When C<sub>8</sub>H<sub>7</sub>CoN<sub>3</sub>O<sub>2</sub>S<sub>2</sub>(011) surface (P-1) (S termination above C) is calculated with r2SCAN+rVV10, the tensile surface stress τ averaged over in-plane directions is 0.2 N/m.
We ran r2SCAN with HSE06 band edges on an O dopant on a P site (O<sub>P</sub>) in ordered In<sub>0.5</sub>Al<sub>0.5</sub>P (I-42d) and found that its 0–0 transition energy for electron capture starting from charge state 0 is 1.22 eV, its E<sub>rel</sub> (e⁻ capture at q = 0) is 0.63 eV, its average phonon energy for electron capture in charge state 0 is 26 meV, its lower bound on the Huang–Rhys factor S for electron capture in charge state 0 is 24.5, its classical energy barrier to non-radiative electron capture by the defect in charge state 0 is 0.14 eV and its free-to-bound emission peak (radiative electron capture, initial q = 0) is 0.59 eV.
We ran r2SCAN with HSE06 band edges on an interstitial H atom (H<sub>i</sub>) in langasite-type La<sub>3</sub>Ga<sub>5</sub>SnO<sub>14</sub> (at the allowed chemical potentials that minimize its formation energy) (remark: By its imaginary polar vibration the perfect crystal would distort at 0 K, and these numbers are for the undistorted form) and found that its defect formation energy at the valence band maximum (q = +1) is -2.20 eV and its defect formation energy at the valence band maximum (q = -1) is 5.49 eV.
When the complex formed by a Be dopant on a Ga site and a Ga monovacancy (Be<sub>Ga</sub>–V<sub>Ga</sub>) in beta-Ga<sub>2</sub>O<sub>3</sub> (C2/m) is calculated with r2SCAN (remark: Be_Ga–v_Ga can rearrange into a lower defect), the (2-/3-) CTL above the VBM is 1.57 eV.